Calculations on Cr substituting for Si at the C core of a 90° Shockley partial in cubic SiC [F-43m] (Burgers vector 1/6⟨112⟩, line along ⟨110⟩, glide plane (111), core structure: glide set, with the double-period reconstruction, one defect per 12.3 Å of line) with HSE06 on r2SCAN geometries (remark: the same calculation in r2SCAN missed its lab check in Si) yield a binding energy to the dislocation (positive = attractive) at a Fermi level 0.55 eV above the VBM of 0.69 eV and a binding energy to the dislocation (positive = attractive) at a Fermi level 2.23 eV above the VBM of 1.17 eV.